DFT results

Sc<sub>3</sub>VN<sub>4</sub> (scandium vanadium nitride) [#13] | DFT-PBEsol | net moment: 0.0 μB/atom
FrKMnF5 [Pmmm] | DFT-PBEsol | shear modulus (Hill average): 9.24 GPa | Young's modulus (Hill average): 24.48 GPa | highest zone-centre vibration of the computed cell: 561.1 cm⁻¹ | largest spin moment on one atom: 3.280 μB | Poisson's ratio (Hill average): 0.325 | longitudinal speed of sound in a polycrystal: 2.854 km/s